First-principles data

optB88-vdW//rev-vdW-DF2 run on atomic H adsorbed on Si-terminated C54-TiSi2(111) precovered with 15.4 Si per nm², 1.82 nm² cell (remark: the same calculation in rev-vdW-DF2 missed its lab check on clean surfaces; the surface itself rearranges; the layer rearranges into a lower form than its reference; the layer is metastable; the clean surface's cell may differ in width) finished: E_ads − E_ads(clean surface), positive if weaker = -0.48 eV